- CaRhSiN (No. 129): PET-OMat-S (machine-learned potential) B0 116 GPa
- Ca2Eu2As2O (I4/mmm), 1 + 1 superlattice: hybrid DFT (HSE06) magnetic moment 2.00 Bohr magnetons per atom
- CoFeAl4 (P4/mmm): DFT (LDA) (remark: doubtful: it includes the strain energy of another functional's geometry) heat of formation -0.45 eV per atom
- Pb₅SnSe₆ (No. 123): HISS calculated bandgap 0.42 eV
- TaSbRh6 (P4/mmm), 1 + 1 superlattice: hybrid DFT (HSE06) volume per atom 14.6 A^3/atom
- SrYO₂I (No. 107): vdW-DF2 (remark: doubtful: it includes the strain energy of another functional's geometry) heat of formation -3.19 eV per atom
- Au2NiGa (I4/mmm): PBEsol+DMFT highest long-lived on-site d-electron moment in the paramagnetic (PM) phase 0.150 μ_B, largest instantaneous d-shell moment m_inst 0.970 μ_B, ratio of the quasiparticle effective mass to the band mass 1.480
- Na₂SrSeS (No. 164), periodic 4/4 multilayer: DFT (r2SCAN) average electron effective mass 0.28 mₑ
- LaAlSe₂ (No. 6): hybrid DFT (HSE06) calculated bandgap 0.65 eV
- FeCo₄ (No. 87): DFT (PBEsol) (remark: doubtful) density of states N(E) averaged over approximately EF ± 0.4 eV 1.142 states/eV per atom, spin polarisation in the vicinity of the Fermi level -46.24 %
- Y₂BiO₂ (No. 139): DFT (r2SCAN) 193 nm refractive index 1.422, extinction coefficient κ (λ = 193 nm) 1.325
- BaMg₂Pt (No. 63): MACE-MPA-0 (machine-learned potential) G_VRH 23.13 GPa, isotropic Young's modulus in the Voigt–Reuss–Hill (VRH) scheme 57.40 GPa, ν_VRH 0.241, vL (polycrystal) 3.415 km s⁻¹, polycrystalline shear wave velocity 1.996 km s⁻¹, θD^el 219.0 K
- NbS₂H, ultrathin sheet, parallel-stacked bilayer, S on top of H: r2SCAN+D3(BJ) binding energy per unit area between the two layers 0.401 J m-2
- IrCoSi (No. 129): DFT (PBEsol) calculated bandgap 0.00 eV
- LaYScGaC (No. 47), periodic 1/1 multilayer: PET-OMAD-S (machine-learned potential) B0 75 GPa
- Ga₂AsP (No. 29), periodic 2/2 multilayer: r2SCAN+rVV10 average electron effective mass 0.17 mₑ